Relaxed structures from a DFT study of these cases:
- a Si dangling bond (backed by two Si and one O) with Sb in place of the Si near the interface of HfO2 on Si(001)
- a Si dangling bond (backed by two Si and one O) near the interface of HfO2 on Si(001)

They can include metastable forms and reference structures, such as a clean host or a free molecule. Learned potentials proposed many of the starting structures, and made any amorphous part.

A periodic cell (H3Hf39O90SbSi103, charge -2), relaxed in HSE06:
236
Lattice="10.8885 0 0 0 10.8885 0 -0.3885 -0.5417 31.6355" pbc="T T T"
O 6.618 9.643 0.008
Si 0.627 10.749 0.167
O 1.307 4.204 0.251
Sb 3.163 7.511 0.378
Si 7.804 8.463 0.362
Si 2.538 3.157 0.553
Si 5.502 10.752 0.58
Si 0.088 5.224 0.672
Si 7.564 3.212 0.772
Si 5.956 5.03 0.753
Si 9.668 9.531 1.537
Si 1.361 1.459 1.731
Si 3.986 9.451 1.82
Si 6.713 1.367 1.927
Si 4.114 4.18 1.931
Si 1.298 6.786 1.922
Si 6.824 6.871 1.882
Si 9.419 4.055 1.953
Si 8.25 -0.048 3.049
Si 2.637 0.007 3.116
Si 10.768 8.173 3.138
Si 10.83 2.656 3.204
Si 5.383 8.178 3.208
Si 5.316 2.672 3.285
Si 2.662 5.456 3.265
Si 8.153 5.513 3.281
Si 9.471 1.302 4.546
Si 1.258 9.536 4.495
Si 6.834 9.518 4.488
Si 3.979 1.288 4.594
Si 1.323 4.027 4.575
Si 6.726 4.088 4.557
Si 4.02 6.821 4.583
Si 9.524 6.822 4.619
Si 5.422 -0.05 5.874
Si 10.807 -0.041 5.92
Si 2.634 2.656 5.949
Si 8.093 2.691 5.882
Si -0.027 5.41 5.925
Si 5.356 5.428 5.929
Si 2.622 8.174 5.889
Si 8.117 8.166 5.922
Si 9.457 4.053 7.243
Si 4.019 9.502 7.236
Si 1.264 1.317 7.289
Si 6.726 1.335 7.265
Si 3.994 4.049 7.289
Si 1.3 6.788 7.291
Si 6.731 6.801 7.259
Si 9.451 9.501 7.306
Si 2.646 -0.042 8.602
Si -0.097 2.694 8.624
Si 5.356 2.68 8.639
Si 8.09 5.419 8.588
Si 5.34 8.129 8.616
Si 8.067 -0.031 8.65
Si 2.637 5.411 8.661
Si -0.092 8.125 8.654
Si 3.96 1.316 9.988
Si 9.433 1.347 9.991
Si 1.248 4.041 10.012
Si 6.73 4.078 9.955
Si 9.423 6.748 10
Si 4.01 6.77 10.012
Si 1.293 9.496 9.973
Si 6.669 9.489 9.998
Si -0.069 -0.019 11.314
Si 8.076 2.736 11.322
Si 2.624 8.134 11.342
Si 8.004 8.076 11.334
Si 5.284 -0.048 11.363
Si 2.6 2.661 11.368
Si -0.113 5.396 11.384
Si 5.365 5.384 11.354
Si 6.633 1.418 12.606
Si 9.405 9.485 12.561
Si 3.985 4.02 12.697
Si 1.287 6.764 12.699
Si 1.244 1.312 12.772
Si 9.41 4.046 12.773
Si 6.674 6.72 12.782
Si 3.927 9.472 12.769
Si 8.025 0.022 13.786
Si -0.161 8.135 13.937
Si -0.091 2.704 14.142
Si 5.308 2.679 14.108
Si 2.676 5.395 14.057
Si 5.255 8.064 14.115
Si 2.574 -0.054 14.177
Si 8.032 5.354 14.182
Si 6.704 9.58 15.132
Si 9.275 1.295 15.278
Si 9.493 6.76 15.386
Si 1.137 9.404 15.426
Si 3.989 1.29 15.537
Si 1.331 4.086 15.477
Si 6.616 4.014 15.584
Si 3.941 6.699 15.597
Si 8.117 8.32 16.418
Si 2.004 7.586 16.628
Si 10.322 10.568 16.566
Si 5.569 -0.031 16.733
Si 7.707 2.276 16.744
Si 0.344 5.843 16.701
Si 2.907 2.941 16.849
Si 5.137 5.182 17.079
O 9.171 9.459 17.19
O 6.664 1.093 17.278
O 6.97 7.619 17.287
O 4.024 3.994 17.517
H 8.402 2.808 17.94
O 10.548 0.396 18.025
H 2.226 8.003 18.028
O 5.016 9.892 17.951
O 2.281 2.3 18.206
O -0.046 5.393 18.198
O 5.691 5.75 18.508
Hf 5.963 7.964 19.004
Hf 9.172 10.236 19.326
Hf 0.968 1.405 19.447
O 7.686 8.951 19.367
O 1.675 10.315 19.526
O 3.912 7.917 19.58
Hf 3.685 10.024 19.724
O 10.524 2.829 19.76
O 8.534 6.111 19.832
O 8.027 0.908 19.906
O 4.312 1.094 19.908
Hf 10.074 4.842 19.957
O 5.948 3.025 20.085
Hf 3.907 3.196 20.254
O 10.079 8.75 20.295
O 2.458 4.592 20.48
Hf 6.812 4.945 20.511
O 8.482 3.766 20.706
O 6.489 7.107 20.727
O 5.486 9.777 20.654
O 10.457 0.381 20.752
Hf 6.199 0.939 20.81
O 2.057 2.01 21.037
O 4.786 5.077 21.081
Hf 3.326 6.657 21.162
Hf 8.341 7.859 21.175
Hf 9.181 1.99 21.414
O 0.303 5.299 21.521
Hf 0.838 9.59 21.46
O 1.502 7.654 21.56
O 2.931 10.076 21.625
O 7.699 9.844 21.827
O 3.989 2.905 22.25
O 7.281 1.909 22.262
Hf 1.621 3.845 22.281
O 9.091 6.365 22.412
O 4.401 7.704 22.359
O -0.251 2.858 22.536
O 6.849 4.894 22.555
O 5.165 0.485 22.67
Hf 3.116 0.857 22.789
Hf 5.688 9.15 22.798
O 2.985 5.473 22.932
O 10.218 8.752 22.851
Hf 0.121 6.782 22.997
O 1.077 -0.153 23.183
O 7.386 7.967 23.238
Hf 4.931 4.56 23.265
O 9.279 0.77 23.352
O 2.003 2.316 23.674
Hf 8.636 9.787 23.699
Hf 7.795 6.023 24.035
Hf 0.187 1.531 24.093
O 0.815 5.073 24.061
Hf 6.666 1.463 24.164
O 1.584 7.748 24.321
O 6.748 10.361 24.282
O 5.723 3.171 24.47
O 5.68 6.028 24.512
O 3.213 -0.175 24.562
O 9.863 6.669 24.833
O 4.944 8.701 24.811
Hf 2.557 6.037 24.979
O 3.592 4.305 25.097
O 8.496 4.426 25.234
Hf 1.554 9.576 25.29
O 0.22 2.901 25.549
O 7.933 1.536 25.749
O 8.775 9.615 25.694
O 0.621 0.422 25.767
O 5.114 1.245 25.81
Hf 10.472 4.835 25.789
O 7.583 7.039 25.851
Hf 5.624 7.306 26.112
Hf 4.504 10.242 26.131
Hf 4.386 3.033 26.377
O 3.644 6.834 26.505
O 1.355 5.753 26.556
Hf 9.316 7.778 26.586
O 0.221 8.727 26.697
O 2.839 9.393 26.761
Hf 7.785 3.293 26.913
O 5.944 4.221 26.882
O 6.112 9.222 27.091
Hf 7.93 -0.118 27.312
O 2.478 2.732 27.318
Hf 0.463 1.834 27.372
O 9.768 3.413 27.373
O 9.835 6.008 27.518
O 9.741 0.541 27.84
O 7.018 1.706 28.019
O 6.038 6.785 28.143
O 4.228 0.214 28.198
Hf 2.334 6.738 28.164
O 8.817 8.943 28.19
O 1.364 0.225 28.512
Hf -0.139 9.744 28.613
O 4.692 2.971 28.691
O 7.805 4.342 28.747
O 3.664 5.317 28.717
Hf 5.822 4.909 28.877
Hf 10.095 4.649 29.044
O 1.51 8.459 28.998
O 0.52 2.985 29.1
Hf 2.497 3.639 29.139
O 1.183 5.377 29.131
O 6.856 -0.418 29.172
Hf 6.24 8.525 29.234
Hf 5.515 1.149 29.283
O 4.258 8.506 29.366
Hf 2.866 9.97 29.476
O 7.476 7.415 30.459
O 10.2 10.185 30.482
O 2.833 2.44 30.718
O 4.548 0.051 30.836
O 5.479 4.787 30.8
O 9.83 5.116 30.945
H 7.417 2.287 30.954
O 1.771 10.049 31.216

A periodic cell (H3Hf39O90SbSi103, charge -1, net moment 1 μB), relaxed in r2SCAN:
236
Lattice="10.8885 0 0 0 10.8885 0 -0.3885 -0.5417 31.6355" pbc="T T T"
O 1.377 9.438 0.033
O 1.212 4.16 0.273
Sb 2.654 7.941 0.33
Si 7.656 8.384 0.386
Si 0.18 10.49 0.37
Si 5.385 10.719 0.441
Si 2.414 3.072 0.551
Si 7.455 3.176 0.738
Si 5.842 4.974 0.725
Si 10.872 5.18 0.663
Si 1.233 1.316 1.676
Si 9.352 9.485 1.682
Si 6.555 1.339 1.855
Si 9.31 4.017 1.932
Si 3.987 4.104 1.931
Si 6.71 6.797 1.898
Si 3.959 9.516 1.901
Si 1.121 6.734 2
Si 8.038 -0.021 3.113
Si 2.545 0.011 3.171
Si 10.739 2.603 3.156
Si 5.308 8.129 3.243
Si 10.637 8.172 3.208
Si 5.23 2.658 3.292
Si 2.596 5.438 3.284
Si 8.064 5.47 3.3
Si 1.205 4.011 4.546
Si 1.17 9.524 4.536
Si 6.693 9.518 4.542
Si 3.883 1.306 4.628
Si 9.371 1.301 4.554
Si 6.642 4.063 4.585
Si 3.926 6.806 4.631
Si 9.4 6.804 4.66
Si 5.305 -0.043 5.924
Si 10.713 -0.037 5.939
Si 8.02 2.686 5.916
Si 10.773 5.4 5.937
Si 2.535 8.167 5.931
Si 2.541 2.686 5.963
Si 5.283 5.417 5.962
Si 8.008 8.165 5.957
Si 1.177 1.328 7.306
Si 6.654 1.328 7.298
Si 9.384 4.05 7.278
Si 3.916 4.051 7.323
Si 1.219 6.772 7.319
Si 6.649 6.795 7.302
Si 3.927 9.499 7.285
Si 9.368 9.502 7.332
Si 2.566 -0.027 8.627
Si 8.03 5.427 8.619
Si 8.001 -0.027 8.682
Si 5.29 2.684 8.664
Si 10.724 2.7 8.657
Si 2.572 5.417 8.693
Si 5.27 8.133 8.652
Si 10.728 8.126 8.671
Si 3.9 1.32 10.015
Si 9.373 1.35 10.024
Si 1.192 4.045 10.044
Si 6.673 4.083 9.981
Si 3.949 6.775 10.048
Si 9.37 6.753 10.033
Si 1.228 9.499 9.999
Si 6.613 9.491 10.03
Si -0.119 -0.01 11.336
Si 8.028 2.75 11.346
Si 5.237 -0.035 11.38
Si 2.556 2.674 11.394
Si 5.32 5.395 11.378
Si 10.738 5.411 11.408
Si 2.576 8.146 11.369
Si 7.96 8.087 11.358
Si 6.589 1.43 12.628
Si 9.368 9.492 12.588
Si 3.954 4.025 12.725
Si 1.262 6.762 12.735
Si 1.205 1.321 12.793
Si 9.38 4.058 12.795
Si 6.639 6.726 12.806
Si 3.895 9.484 12.791
Si 7.999 0.045 13.789
Si 10.703 8.144 13.941
Si 5.281 2.69 14.128
Si 2.667 5.405 14.086
Si 5.233 8.08 14.133
Si 2.552 -0.031 14.186
Si -0.112 2.724 14.163
Si 8.01 5.369 14.198
Si 6.692 9.6 15.139
Si 9.245 1.318 15.289
Si 9.485 6.769 15.398
Si 1.125 9.418 15.417
Si 1.328 4.093 15.513
Si 3.972 1.3 15.565
Si 6.605 4.019 15.598
Si 3.939 6.716 15.632
Si 8.127 8.346 16.407
Si 10.335 10.602 16.535
Si 1.997 7.618 16.637
Si 5.566 -0.017 16.737
Si 0.353 5.872 16.699
Si 7.69 2.288 16.77
Si 2.927 2.966 16.886
Si 5.159 5.2 17.093
O 9.188 9.488 17.194
O 6.646 1.105 17.33
O 7.005 7.651 17.323
O 4.049 4.015 17.588
O 10.602 0.427 18.007
H 8.393 2.834 17.96
H 2.186 8.058 18.04
O 5.021 9.887 17.962
O -0.011 5.421 18.215
O 2.37 2.336 18.299
O 5.754 5.757 18.525
Hf 5.984 8.002 19.006
Hf 9.233 10.231 19.285
Hf 0.997 1.396 19.441
O 7.717 8.991 19.405
O 1.678 10.296 19.538
O 3.915 7.89 19.573
Hf 3.684 9.998 19.69
O 10.581 2.842 19.778
O 8.585 6.16 19.847
O 8.088 0.896 19.873
O 4.326 1.065 19.925
Hf 10.121 4.865 19.949
O 5.969 3.015 20.025
Hf 3.932 3.173 20.166
O 10.114 8.751 20.299
Hf 6.828 4.966 20.421
O 2.477 4.565 20.473
O 8.503 3.781 20.63
O 5.487 9.738 20.624
O 6.518 7.136 20.732
O 10.489 0.382 20.773
Hf 6.247 0.909 20.758
O 4.814 5.068 21.034
O 2.082 1.971 21.059
Hf 3.342 6.623 21.124
Hf 8.381 7.855 21.161
Hf 9.214 2.018 21.36
O 0.344 5.283 21.536
Hf 0.861 9.588 21.468
O 1.522 7.652 21.573
O 2.955 10.077 21.629
O 7.621 9.905 21.89
O 7.319 1.95 22.168
O 4.039 2.894 22.219
Hf 1.667 3.813 22.269
O 4.423 7.671 22.324
O 9.141 6.362 22.418
O 6.902 4.961 22.477
O 5.251 0.492 22.637
O -0.224 2.829 22.552
Hf 3.205 0.882 22.726
Hf 5.698 9.123 22.742
O 3.039 5.438 22.926
O 10.188 8.746 22.852
Hf 0.164 6.772 22.993
Hf 5.023 4.532 23.202
O 7.412 7.97 23.243
O 1.073 -0.241 23.259
O 9.218 0.777 23.403
O 2.042 2.266 23.674
Hf 8.622 9.76 23.712
Hf 7.836 6.017 24.011
Hf 0.212 1.487 24.081
Hf 6.798 1.497 24.077
O 0.868 5.048 24.055
O 1.647 7.734 24.341
O 6.007 3.256 24.371
O 6.667 10.365 24.431
O 3.312 -0.239 24.482
O 5.728 5.996 24.51
O 9.941 6.662 24.838
O 4.969 8.595 24.751
Hf 2.626 5.994 24.94
O 3.671 4.238 25.091
O 8.549 4.425 25.21
Hf 1.664 9.586 25.256
O 0.253 2.867 25.538
O 5.136 1.356 25.592
O 8.856 9.62 25.704
O 0.738 0.413 25.791
O 7.997 1.518 25.765
Hf 10.519 4.811 25.764
O 7.657 7.049 25.84
Hf 4.797 10.288 25.88
Hf 5.681 7.264 26.093
Hf 4.375 2.996 26.42
O 1.418 5.661 26.539
O 3.667 6.833 26.486
Hf 9.423 7.781 26.569
O 0.35 8.727 26.715
Hf 7.8 3.289 26.843
O 3.064 9.499 26.774
O 5.941 4.184 26.894
O 6.235 9.205 27.047
Hf 8.012 -0.132 27.309
Hf 0.478 1.827 27.359
O 2.506 2.69 27.352
O 9.777 3.383 27.355
O 9.9 5.995 27.51
O 4.502 0.332 27.939
O 9.828 0.49 27.86
O 7.109 1.704 28.024
Hf 2.341 6.658 28.111
O 6.116 6.736 28.114
O 8.905 8.897 28.22
O 1.434 0.22 28.563
O 7.832 4.331 28.741
O 3.68 5.277 28.674
Hf -0.076 9.73 28.724
O 4.739 2.95 28.77
Hf 3.127 9.935 28.788
Hf 5.859 4.89 28.882
Hf 10.086 4.625 29.023
O 1.646 8.455 28.967
O 0.526 2.971 29.097
O 6.945 -0.443 29.186
Hf 2.501 3.615 29.167
O 1.2 5.361 29.172
O 4.39 8.46 29.247
Hf 6.374 8.482 29.184
Hf 5.644 1.166 29.286
O 7.499 7.358 30.491
O 10.148 10.301 30.516
O 4.455 -0.019 30.66
O 2.782 2.426 30.746
O 5.374 4.868 30.8
H 7.269 2.294 30.891
O 9.789 5.12 30.92
O 6.103 9.021 31.578

A periodic cell (H3Hf39O90SbSi103, charge -2), relaxed in r2SCAN:
236
Lattice="10.8885 0 0 0 10.8885 0 -0.3885 -0.5417 31.6355" pbc="T T T"
O 1.365 9.431 0.021
O 1.213 4.161 0.269
Sb 2.648 7.935 0.348
Si 7.648 8.378 0.392
Si 0.177 10.49 0.377
Si 5.371 10.709 0.444
Si 2.414 3.071 0.562
Si 7.445 3.172 0.747
Si 5.837 4.972 0.734
Si 10.872 5.177 0.671
Si 1.232 1.314 1.684
Si 9.346 9.482 1.685
Si 6.545 1.331 1.857
Si 9.308 4.013 1.935
Si 3.984 4.104 1.94
Si 6.705 6.794 1.906
Si 3.949 9.514 1.913
Si 1.113 6.732 2.014
Si 8.035 -0.024 3.115
Si 2.54 0.013 3.181
Si 10.735 2.598 3.161
Si 5.301 8.125 3.248
Si 10.627 8.171 3.214
Si 5.225 2.65 3.296
Si 2.594 5.438 3.29
Si 8.063 5.468 3.303
Si 1.165 9.522 4.544
Si 6.689 9.515 4.546
Si 3.879 1.304 4.641
Si 9.368 1.296 4.562
Si 1.202 4.008 4.553
Si 6.64 4.058 4.588
Si 3.923 6.803 4.642
Si 9.396 6.802 4.67
Si 5.301 -0.044 5.928
Si 10.707 -0.037 5.945
Si 8.02 2.681 5.918
Si 10.77 5.4 5.941
Si 2.533 8.163 5.935
Si 2.538 2.683 5.969
Si 5.28 5.415 5.964
Si 8.005 8.162 5.961
Si 1.174 1.324 7.312
Si 6.653 1.324 7.302
Si 3.915 4.049 7.328
Si 9.383 4.046 7.282
Si 1.218 6.769 7.324
Si 6.647 6.792 7.308
Si 3.926 9.496 7.29
Si 9.365 9.499 7.338
Si 2.567 -0.029 8.627
Si 8.032 5.426 8.619
Si 8 -0.027 8.683
Si 5.289 2.68 8.664
Si 10.721 2.697 8.659
Si 2.573 5.417 8.694
Si 5.268 8.129 8.654
Si 10.726 8.122 8.672
Si 3.899 1.316 10.017
Si 9.371 1.347 10.029
Si 1.192 4.044 10.046
Si 6.673 4.081 9.981
Si 9.371 6.75 10.038
Si 1.227 9.496 10.002
Si 6.613 9.49 10.033
Si 3.948 6.772 10.053
Si -0.121 -0.013 11.334
Si 8.027 2.749 11.346
Si 5.237 -0.035 11.379
Si 2.557 2.67 11.391
Si 5.322 5.392 11.376
Si 10.742 5.411 11.409
Si 2.576 8.143 11.37
Si 7.962 8.085 11.355
Si 6.587 1.429 12.628
Si 9.369 9.489 12.588
Si 3.958 4.019 12.724
Si 1.27 6.755 12.741
Si 1.206 1.318 12.791
Si 9.383 4.057 12.794
Si 6.644 6.723 12.804
Si 3.896 9.483 12.792
Si 8.001 0.045 13.777
Si 10.705 8.14 13.93
Si 5.28 2.685 14.123
Si 2.675 5.398 14.08
Si 5.237 8.077 14.127
Si 2.552 -0.032 14.18
Si -0.108 2.722 14.159
Si 8.014 5.369 14.193
Si 6.693 9.603 15.131
Si 9.243 1.317 15.281
Si 9.492 6.769 15.391
Si 1.121 9.417 15.408
Si 1.334 4.094 15.513
Si 3.973 1.296 15.565
Si 6.606 4.017 15.59
Si 3.945 6.709 15.627
Si 8.134 8.349 16.388
Si 10.336 10.602 16.52
Si 2.002 7.618 16.619
Si 5.571 -0.018 16.728
Si 0.36 5.876 16.686
Si 7.689 2.286 16.756
Si 2.934 2.968 16.88
Si 5.166 5.196 17.084
O 9.19 9.49 17.192
O 6.646 1.106 17.332
O 7.022 7.651 17.321
O 4.059 4.011 17.6
H 8.394 2.834 17.945
O 10.61 0.425 18
H 2.202 8.066 18.019
O 5.032 9.884 17.965
O -0.011 5.425 18.208
O 2.381 2.343 18.305
O 5.765 5.756 18.52
Hf 5.991 8.002 18.988
Hf 9.237 10.23 19.272
Hf 1 1.395 19.428
O 7.718 8.994 19.407
O 1.685 10.298 19.54
O 3.922 7.892 19.575
Hf 3.692 9.999 19.683
O 10.587 2.844 19.776
O 8.092 0.894 19.872
O 4.326 1.068 19.925
Hf 10.129 4.868 19.937
O 8.593 6.165 19.852
O 5.969 3.017 20.029
Hf 3.928 3.176 20.143
O 10.115 8.755 20.3
Hf 6.83 4.972 20.41
O 2.478 4.571 20.469
O 8.506 3.783 20.616
O 5.488 9.748 20.63
O 6.52 7.139 20.723
O 10.493 0.384 20.767
Hf 6.25 0.917 20.753
O 4.816 5.074 21.027
O 2.081 1.974 21.054
Hf 3.349 6.628 21.121
Hf 8.38 7.857 21.158
Hf 9.221 2.022 21.348
O 0.345 5.284 21.534
Hf 0.866 9.593 21.465
O 1.525 7.655 21.572
O 2.96 10.08 21.628
O 7.622 9.907 21.895
O 7.33 1.953 22.164
O 4.032 2.905 22.208
Hf 1.673 3.814 22.262
O 4.429 7.674 22.325
O 9.145 6.368 22.423
O -0.221 2.83 22.55
O 6.905 4.969 22.47
O 5.256 0.506 22.637
Hf 3.21 0.89 22.717
Hf 5.7 9.131 22.741
O 3.043 5.44 22.925
O 10.194 8.75 22.857
Hf 0.169 6.773 22.992
Hf 5.026 4.535 23.193
O 7.411 7.97 23.243
O 1.077 -0.236 23.256
O 9.22 0.777 23.411
O 2.046 2.269 23.671
Hf 8.625 9.759 23.713
Hf 7.839 6.018 24.011
Hf 0.216 1.491 24.079
Hf 6.806 1.498 24.074
O 0.872 5.05 24.056
O 1.655 7.736 24.34
O 6.01 3.254 24.354
O 6.665 10.368 24.43
O 3.32 -0.232 24.477
O 5.732 5.995 24.512
O 9.948 6.664 24.841
O 4.971 8.596 24.754
Hf 2.631 5.994 24.942
O 3.676 4.238 25.096
O 8.553 4.427 25.215
Hf 1.67 9.59 25.256
O 0.257 2.869 25.538
O 5.143 1.362 25.6
O 8.85 9.62 25.708
O 0.745 0.418 25.79
O 7.996 1.517 25.77
Hf 10.524 4.814 25.768
O 7.663 7.052 25.839
Hf 4.799 10.291 25.882
Hf 5.687 7.266 26.095
Hf 4.375 2.997 26.429
O 1.424 5.666 26.543
O 3.673 6.835 26.488
Hf 9.431 7.785 26.571
O 0.351 8.734 26.704
O 3.066 9.509 26.774
Hf 7.807 3.286 26.85
O 5.948 4.177 26.896
O 6.235 9.204 27.051
Hf 8.015 -0.137 27.318
Hf 0.482 1.828 27.36
O 2.509 2.689 27.359
O 9.784 3.385 27.357
O 9.904 5.998 27.514
O 4.508 0.329 27.945
O 9.832 0.491 27.86
O 7.116 1.699 28.035
Hf 2.359 6.662 28.12
O 6.124 6.731 28.116
O 8.915 8.899 28.224
O 1.438 0.222 28.565
O 7.839 4.328 28.744
O 3.69 5.269 28.673
Hf -0.073 9.733 28.738
O 4.746 2.944 28.775
Hf 3.13 9.938 28.798
Hf 5.866 4.886 28.89
Hf 10.094 4.627 29.029
O 1.642 8.458 28.959
O 0.529 2.971 29.1
O 6.944 -0.452 29.192
Hf 2.503 3.613 29.178
O 1.209 5.361 29.171
O 4.37 8.432 29.226
Hf 6.36 8.475 29.196
Hf 5.651 1.163 29.298
O 7.492 7.354 30.492
O 10.149 10.313 30.52
O 4.441 -0.043 30.648
O 2.783 2.423 30.753
O 5.38 4.864 30.804
H 7.249 2.289 30.893
O 9.797 5.12 30.922
O 6.085 9.007 31.566

A periodic cell (H3Hf39O90SbSi103), relaxed in r2SCAN:
236
Lattice="10.8885 0 0 0 10.8885 0 -0.3885 -0.5417 31.6355" pbc="T T T"
O 1.362 9.428 0.036
O 1.202 4.155 0.275
Sb 2.648 7.939 0.311
Si 7.654 8.384 0.381
Si 0.173 10.489 0.364
Si 5.382 10.719 0.434
Si 2.409 3.07 0.541
Si 7.452 3.178 0.726
Si 5.837 4.973 0.717
Si 10.866 5.179 0.656
Si 1.23 1.314 1.666
Si 9.347 9.486 1.676
Si 6.552 1.341 1.843
Si 9.304 4.016 1.922
Si 3.982 4.104 1.922
Si 6.707 6.795 1.89
Si 3.953 9.513 1.887
Si 1.12 6.734 1.988
Si 8.031 -0.02 3.103
Si 10.734 2.602 3.143
Si 2.542 0.009 3.158
Si 5.301 8.128 3.229
Si 10.636 8.172 3.195
Si 5.227 2.658 3.279
Si 2.591 5.437 3.272
Si 8.059 5.469 3.29
Si 9.366 1.302 4.54
Si 1.199 4.009 4.531
Si 1.167 9.523 4.521
Si 6.686 9.517 4.526
Si 3.881 1.305 4.612
Si 6.637 4.062 4.572
Si 3.921 6.806 4.616
Si 9.398 6.804 4.644
Si 5.301 -0.044 5.911
Si 10.708 -0.038 5.924
Si 2.536 2.686 5.947
Si 8.014 2.686 5.904
Si 5.277 5.415 5.948
Si 10.768 5.398 5.924
Si 2.529 8.167 5.919
Si 8.002 8.165 5.942
Si 1.173 1.328 7.289
Si 6.648 1.328 7.285
Si 3.909 4.05 7.308
Si 9.377 4.05 7.264
Si 1.212 6.772 7.304
Si 6.643 6.794 7.285
Si 3.921 9.5 7.27
Si 9.362 9.501 7.315
Si 2.56 -0.026 8.618
Si 10.72 2.7 8.645
Si 8.021 5.426 8.61
Si 5.264 8.133 8.64
Si 7.997 -0.028 8.672
Si 5.284 2.684 8.655
Si 2.565 5.416 8.683
Si 10.72 8.126 8.662
Si 3.894 1.321 10.007
Si 9.37 1.35 10.011
Si 1.186 4.043 10.034
Si 6.666 4.081 9.974
Si 3.943 6.774 10.035
Si 9.361 6.753 10.021
Si 1.222 9.499 9.988
Si 6.608 9.489 10.019
Si -0.124 -0.009 11.336
Si 8.024 2.748 11.344
Si 5.232 -0.038 11.379
Si 2.549 2.675 11.394
Si 5.312 5.395 11.377
Si 10.727 5.408 11.405
Si 2.57 8.148 11.365
Si 7.951 8.086 11.359
Si 6.587 1.426 12.626
Si 9.36 9.493 12.585
Si 3.943 4.031 12.726
Si 1.247 6.769 12.725
Si 1.2 1.322 12.794
Si 9.37 4.057 12.794
Si 6.63 6.726 12.807
Si 3.888 9.483 12.789
Si 7.992 0.043 13.809
Si 10.694 8.147 13.958
Si 5.277 2.693 14.134
Si 2.651 5.412 14.096
Si 5.225 8.082 14.143
Si 2.548 -0.033 14.193
Si -0.121 2.724 14.17
Si 8.002 5.367 14.207
Si 6.688 9.591 15.153
Si 9.244 1.317 15.304
Si 9.474 6.764 15.413
Si 1.125 9.417 15.431
Si 1.317 4.09 15.518
Si 3.967 1.301 15.567
Si 6.6 4.02 15.61
Si 3.927 6.722 15.641
Si 8.118 8.339 16.435
Si 10.331 10.599 16.56
Si 0.343 5.864 16.72
Si 1.988 7.617 16.662
Si 5.558 -0.019 16.752
Si 7.687 2.289 16.791
Si 2.915 2.959 16.893
Si 5.147 5.201 17.107
O 9.183 9.483 17.201
O 6.641 1.103 17.331
O 6.982 7.647 17.329
O 4.033 4.017 17.572
O 10.589 0.426 18.022
H 8.387 2.834 17.98
O 5.005 9.887 17.963
H 2.17 8.05 18.066
O -0.013 5.415 18.231
O 2.353 2.321 18.29
O 5.736 5.755 18.534
Hf 5.974 7.999 19.033
Hf 9.227 10.23 19.308
O 7.715 8.983 19.405
Hf 0.994 1.397 19.463
O 1.67 10.293 19.541
O 3.907 7.887 19.577
Hf 3.675 9.998 19.704
O 10.573 2.839 19.785
O 8.576 6.151 19.846
O 8.083 0.898 19.88
O 4.328 1.06 19.928
O 5.972 3.013 20.028
Hf 10.113 4.859 19.971
Hf 3.939 3.168 20.204
O 10.113 8.743 20.305
Hf 6.828 4.956 20.442
O 2.479 4.558 20.483
O 5.487 9.726 20.621
O 8.502 3.776 20.655
O 6.516 7.129 20.746
O 10.484 0.378 20.784
Hf 6.245 0.896 20.77
O 2.085 1.969 21.07
O 4.814 5.059 21.051
Hf 3.336 6.616 21.136
Hf 8.382 7.851 21.172
Hf 9.208 2.01 21.381
O 0.347 5.28 21.545
Hf 0.858 9.581 21.479
O 1.521 7.647 21.578
O 2.95 10.071 21.635
O 7.625 9.9 21.885
O 7.308 1.943 22.179
O 4.048 2.88 22.239
Hf 1.662 3.812 22.285
O 4.419 7.669 22.329
O 9.14 6.354 22.417
O 6.902 4.949 22.492
O 5.244 0.471 22.642
O -0.225 2.828 22.559
Hf 3.199 0.87 22.745
Hf 5.699 9.115 22.751
O 3.037 5.435 22.933
O 10.186 8.742 22.854
Hf 0.162 6.769 23.001
Hf 5.021 4.53 23.222
O 7.417 7.968 23.246
O 1.074 -0.242 23.263
O 9.22 0.775 23.4
O 2.04 2.263 23.683
Hf 8.622 9.76 23.718
Hf 7.839 6.014 24.019
Hf 0.21 1.484 24.09
Hf 6.79 1.493 24.091
O 0.866 5.044 24.06
O 1.641 7.733 24.346
O 6.001 3.254 24.399
O 6.674 10.36 24.432
O 3.305 -0.247 24.493
O 5.729 5.998 24.514
O 9.938 6.66 24.84
O 4.97 8.595 24.753
Hf 2.623 5.995 24.947
O 3.67 4.24 25.093
O 8.549 4.423 25.212
Hf 1.659 9.58 25.27
O 0.253 2.864 25.544
O 5.132 1.345 25.59
O 8.864 9.619 25.707
O 0.733 0.407 25.797
O 7.999 1.516 25.765
Hf 10.518 4.807 25.769
O 7.656 7.048 25.845
Hf 4.791 10.281 25.891
Hf 5.68 7.262 26.098
Hf 4.381 2.995 26.416
O 1.415 5.66 26.543
O 3.665 6.836 26.488
Hf 9.42 7.778 26.575
O 0.351 8.719 26.73
Hf 7.799 3.291 26.845
O 3.062 9.494 26.785
O 5.94 4.189 26.897
O 6.236 9.205 27.049
Hf 8.014 -0.131 27.31
O 2.509 2.69 27.349
Hf 0.479 1.826 27.364
O 9.775 3.381 27.359
O 9.898 5.993 27.512
O 4.499 0.332 27.94
O 9.827 0.49 27.863
O 7.103 1.704 28.018
Hf 2.337 6.661 28.112
O 6.117 6.737 28.115
O 8.9 8.896 28.224
O 1.434 0.22 28.568
O 7.829 4.329 28.743
O 3.679 5.282 28.673
Hf -0.076 9.729 28.724
O 4.738 2.953 28.772
Hf 3.128 9.936 28.799
Hf 5.859 4.893 28.88
Hf 10.087 4.624 29.023
O 1.649 8.456 28.981
O 0.529 2.973 29.098
O 6.945 -0.439 29.189
Hf 2.506 3.618 29.16
O 1.199 5.363 29.176
Hf 6.38 8.485 29.18
Hf 5.643 1.168 29.282
O 4.397 8.465 29.256
O 7.5 7.357 30.491
O 10.142 10.304 30.515
O 4.448 -0.017 30.66
O 2.782 2.427 30.744
O 5.362 4.874 30.799
H 7.275 2.297 30.883
O 9.781 5.122 30.92
O 6.104 9.022 31.582
